DFT results

GdY2Zn6Al6 (Fmmm) / DFT-r2SCAN / electronic DOS in a window of about ±0.4 eV centered on the Fermi energy: 0.260 states/eV per atom / degree of spin polarisation around E_F: -4.10 % / largest atomic spin magnetic moment: 7.147 μB
InLaNi2 (Pmma, No. 51) / SevenNet-l3i5 (machine-learned potential) / E_form: -0.44 eV per atom